First-principles data

Calculations on ordered W0.75Mo0.25TeSe (#156) with r2SCAN+rVV10 yield an electrons per atom (filled shells, W 5d) of 5.1, a band centre from the valence band top (filled shells, W 5d) of -2.79 eV, an electrons per atom (filled shells, Mo 4d) of 5.2, a band centre from the valence band top (filled shells, Mo 4d) of -3.32 eV, an electrons per atom (filled shells, Te 5s) of 1.8 and a band centre from the valence band top (filled shells, Te 5s) of -11.43 eV.

With r2SCAN shifted to the HSE06 gap, we obtain for F8H2IrNa2 (#12) a refractive index at long wavelengths of 1.51, an electronic permittivity of 2.29, a refractive index at 589 nm of 1.53, a birefringence at long wavelengths of 0.022, a birefringence at 589 nm of 0.029 and an onset of direct absorption at 1 per μm of 2.46 eV.

With r2SCAN, we obtain for BMgRh3 (#38) a mean Bader basin volume (Mg) of 5.5 Å³, a mean Bader basin volume (Rh) of 18.0 Å³ and a mean Bader basin volume (B) of 6.6 Å³.

Calculations on Cu3Ge4SnSr2 (#115) with r2SCAN yield a mean interband ε2 from 800 to 2500 nm of 23.

With r2SCAN+rVV10, we obtain for Cl8Cu2RbSn (#2) a volume of 26 Å³ per atom.

With r2SCAN, we obtain for Sr4PdZn3 (Pmm2) a formation energy of -0.3 eV per atom.

Calculations on Ag5Ga2Zn (#55) with r2SCAN yield a nearest neighbours (Ag–Zn) of 2.78 Å and a nearest neighbours (Ag–Ga) of 2.80 Å.

Calculations on Mg4AuIn2 (I4/mmm) with r2SCAN yield an interband ε2 (0.5 eV) of 90, an interband ε2 (0.75 eV) of 59, an interband ε2 (1 eV) of 45, an interband ε2 (1.25 eV) of 40, an interband ε2 (1.5 eV) of 33 and an interband ε2 (2 eV) of 17.

With r2SCAN, we obtain for AlSb4SnZr10 (#97) a states at the Fermi level of 0.59 per eV per atom.

Calculations on MnZr5 (#65) with r2SCAN yield an electrons per atom (filled shells, Zr 4d) of 3.1, a band centre from the Fermi level (filled shells, Zr 4d) of -1.59 eV, an electrons per atom (filled shells, Mn 3d) of 6.0 and a band centre from the Fermi level (filled shells, Mn 3d) of -1.28 eV.

With r2SCAN+rVV10, we obtain for C16H13NO2S (Cc) a distance to the next valence band of 0.00 eV.

With r2SCAN+U, we obtain for Np5O19Sr5 (#1) a nearest neighbours (Np–O) of 1.95 Å and a nearest neighbours (Sr–O) of 2.46 Å.

With r2SCAN, we obtain for As7La2Pd12 (#147) a states at the Fermi level per eV per atom of its element (La 5d) of 0.56, a states at the Fermi level per eV per atom of its element (La 4f) of 0.082, a states at the Fermi level per eV per atom of its element (Pd 4d) of 0.34, a states at the Fermi level per eV per atom of its element (As 4s) of 0.038 and a states at the Fermi level per eV per atom of its element (As 4p) of 0.45.

With r2SCAN+U+rVV10, we obtain for Cl6NaRb2Ti (#71) an energy above hull of 0.0 meV/atom and a density of 2.86 g/cm³.

With r2SCAN, we obtain for CoPTa2 (#11) a log moment slope with log volume of 3.49 and a hydrostatic bulk modulus of 249 GPa.

With r2SCAN+U+rVV10, we obtain for Br8CsFe2Pb (#8) a field gradient Vzz (Cs) of -6.55 ×10²¹ V/m², a field gradient's asymmetry (Cs) of 0.73, a quadrupole coupling size (Cs) of 0.543 MHz, a highest NQR line (Cs) of 0.110 MHz, a field gradient Vzz (Pb) of -6.14 ×10²¹ V/m² and a field gradient's asymmetry (Pb) of 0.56.

Calculations on AgNiSb4 (#14) with r2SCAN yield an electrons per atom (filled shells, Sb 5p) of 3.3 and a band centre from the Fermi level (filled shells, Sb 5p) of -3.14 eV.

Calculations on Ba2Bi2In3 (#12) with r2SCAN+rVV10 yield an absorption of a small sphere in water (400 to 700 nm) of 14 μm²/μm³ and an absorption of a small sphere in water (700 to 1350 nm) of 4.7 μm²/μm³.

Calculations on Cs3La2Se6Tb (#12) with HSE06 (remark: 4f levels left out) yield a calculated least direct gap of 3.06 eV.

With r2SCAN+rVV10, we obtain for Ga2GeSb (#122) a volume of 25 Å³ per atom.

Calculations on Sm4Pd10In21 (C2/m) with r2SCAN yield a states at the Fermi level of 0.31 per eV per atom.

Calculations on CaGeNRu2 (#63) with r2SCAN yield a mean Bader charge (Ca) of 1.44 e, a mean Bader charge (Ru) of -0.07 e, a mean Bader charge (Ge) of -0.09 e and a mean Bader charge (N) of -1.22 e.

With r2SCAN shifted to the HSE06 gap, we obtain for YRhO3 (Pnma) a refractive index at long wavelengths of 2.57, an electronic permittivity of 6.60, a refractive index at 589 nm of 2.77, a birefringence at long wavelengths of 0.133, a birefringence at 589 nm of 0.186 and an onset of direct absorption at 1 per μm of 2.86 eV.

With r2SCAN shifted to the HSE06 gap, we obtain for Li3CrU2S6 (P-1) a refractive index at 589 nm (at 28° from c) of 1.57, a refractive index at 589 nm (at 61° from b) of 2.36 and a refractive index at 589 nm (at 22° from a) of 2.40.